gaseous Hf(NMe2)3(OH), name: tris(dimethylamido)(hydroxo)hafnium; PBE0-D3(BJ)//ωB97X-D3(BJ) (remark: not checked against measurements); ionisation energy (vertical): 7.38 eV; adiabatic IP: 6.86 eV
gaseous RuMe3, name: trimethylruthenium; ωB97M-V without VV10//ωB97X-D3(BJ); permanent electric dipole moment: 1.09 D
EtI adsorbed on 4H-SiC(0001), with one OH on each top Si atom, molecularly adsorbed at 1.02 per nm²; ωB97M-V//r2SCAN+rVV10 (remark: not checked against measurements; an idealized termination); E_slab+ads − E_slab − E_ads,free: -0.41 eV
α-AlF3(01-12) at its fivefold-coordinated site, reaction Al* + 3 F* + 3 HCOOH(g) → Al vacancy + Al(HCOO)3(g) + 3 HF(g) at a top Al atom (originally bonded to 5 F), 1.92 nm² supercell; HSE06-D3(BJ)//r2SCAN+rVV10 (remark: r2SCAN+rVV10 missed its lab check on which materials etch); net reaction energy per atom removed: 5.08 eV
wurtzite GaN with Zr on 18.8% of the cation sites and compensating vacancies on 6.25% of the cation sites, stress-free, one quasi-random Ga36Zr9N48 cell, single domain; DFT (LDA) (remark: the same calculation in r2SCAN+rVV10 missed its lab check); piezoelectric coefficient d33: 4.0 pm/V; piezoelectric coefficient d31: -1.7 pm/V; piezoelectric coefficient d15: -5.7 pm/V; effective piezoelectric coefficient d33,f of a clamped film along c: 2.84 pm/V
W (110), bare, HfCl4 adsorbed on a full inhibitor layer of C6H6 (bound by C6H6 → C6H5* + ½ H2; 2.7 per nm²), less one molecule per cell,, 1.48 nm² supercell, gas pressure 10 Pa; transition-state theory on rev-vdW-DF2//r2SCAN+rVV10 (remark: not checked against measurements; with estimated vibrations); log10 of the equilibrium fractional coverage of the molecular (non-dissociated) precursor state at 250 °C, ignoring its reactions: 0.0
the gas-phase dissociative electron attachment e⁻ + Mo(Me-amd)2 → Mo(Me-amd)⁻ + Me-amd, Me-amd: N,N'-dimethylacetamidinato; PBE0-D3(BJ)//ωB97X-D3(BJ) (remark: not checked against measurements; a ground state's spin is unsure); thermochemical threshold E_th(0 K): 4.27 eV
HfZrO4 (space group Cmmm), Ti on Hf's site; G0W0 from r2SCAN + r2SCAN relaxation energies (remark: less sure for a partly filled d or f shell; the host's gap may be too narrow; not converged with the cell's size; not checked against measurements); (0/−) CTL above the VBM: 3.89 eV
gaseous MoF(OH), name: fluoro(hydroxo)molybdenum; binary-encounter-Bethe (BEB) theory on Hartree-Fock orbitals with an ωB97M-V threshold (remark: not checked against measurements; Hartree-Fock's electronic state may differ from DFT's); electron-impact TICS at 10 eV: 0.184 Å²; electron-impact TICS at 12 eV: 0.454 Å²; electron-impact TICS at 15 eV: 1.09 Å²; electron-impact TICS at 20 eV: 2.50 Å²; electron-impact TICS at 30 eV: 4.68 Å²; electron-impact TICS at 50 eV: 6.58 Å²
amorphous InGaZnO4 of low density (5.53 g/cm³), O atom (bonded to 1 In, 1 Ga and 1 Zn; 3.37 Å from the defect) at an O vacancy holding one H (charge -1; as H on metal; the missing O was bonded to 1 Ga and 2 Zn; nearest metals Ga at 1.6 Å, Zn at 2.4 Å, Zn at 2.8 Å, Zn at 3.3 Å and Ga at 3.3 Å); DFT (r2SCAN) (remark: not checked against measurements; a learned potential made the glass; metals trap two of the electrons, and in HSE06 such forms are almost never as stable as charge +1; without the cell's charged background, about 0.2 eV higher per unit of positive charge; with the core hole its sign may differ); initial-state chemical shift of the O 1s binding energy from its mean in the defect-free film: 0.12 eV; O 1s BE shift (initial state only, same atom, defective minus pristine): 0.25 eV
stack of Al-doped HfO2/SiO2 on Si(001), interface 3, the second interface of SiO2 with HfO2; hybrid DFT (HSE06) (remark: one small model of the interface; this method missed its lab check); ΔE_V, E_V(a-SiO2) − E_V(a-HfO2): -0.45 eV; conduction band offset, E_C(a-HfO2) − E_C(a-SiO2): -1.46 eV
rearranged MoO2H2⁺ → Mo(O)H2⁺ + O (gas phase); ωB97M-V//ωB97X-D3(BJ) (remark: not checked against measurements); dissociation energy at 0 K: 6.15 eV